Simulation summary

SrTaNb₂C₆ (Cm), -1.2% biaxial strain in the (010) plane
functional: r2SCAN meta-GGA
electronic density of states near the Fermi level (within about 0.2 eV): 0.368 states/eV per atom